Simulation summary

Li2RuIrNi2Ga2 (P-4m2, No. 115) (periodic 1/1 multilayer) was studied in HSE06, where its D(E) averaged from about 0.4 eV below to about 0.4 eV above E_F equals 0.329 states/eV per atom.